First-principles data

a C vacancy near the interface of SiO2 on the polar faces of 4H-SiC (3.8 Å into the 4H-SiC from interface 1, the Si face, (0001), of 4H-SiC against SiO2, at a site bonded to 4 Si) was studied in r2SCAN (remark: one site in one model; shallow levels aren't counted), where its stable charge state at the VBM of 4H-SiC equals 2 e and its stable defect charge in the n-type limit (EF = E_CBM) of 4H-SiC equals -2 e.